According to DFT-r2SCAN, MgInAlTe4 (#82) (+1% [100] uniaxial strain) has a volume per atom of 34.4 Å³ per atom. At the DFT-HSE06 level, ordered V5In0.5Ga0.5 (#12) ((100)-plane biaxial strain: -2%) shows a volume per atom of 13.5 Å³ per atom. According to PET-MAD-S 1.6 (machine-learned potential), MgZn2O3 (#139) (under 4.5 GPa) has a volume per atom of 9.4 Å³ per atom. At the DFT-r2SCAN level, ordered Si0.5Ge0.5 (#156) shows a volume per atom of 21.3 Å³ per atom. At the optB88-vdW level, HfNbSe3Te (#156) shows a volume per atom of 25.7 Å³ per atom. According to DFT-r2SCAN, vanadium aluminum carbide MAX phase ((10-10)-plane biaxial strain: -0.5%) has a volume per atom of 11.7 Å³ per atom. At the Stillinger-Weber (force field) level, Hg3Zn2Se5 (R3m) shows a volume per atom of 25.8 Å³ per atom. According to DFT-HSE06, B5N3As2 (#38) has a volume per atom of 10.9 Å³ per atom. According to PET-OMAD-S (machine-learned potential), Zr2SiN (#166) has a volume per atom of 15.1 Å³ per atom. According to DFT-PBEsol, CoNi2Cu (#123) has a volume per atom of 10.6 Å³ per atom. At the DFT-PBEsol level, In2AlNSb2 (#119) shows a volume per atom of 25.3 Å³ per atom. At the SevenNet-l3i5 (machine-learned potential) level, AuRhS2 (#166) shows a volume per atom of 19.6 Å³ per atom.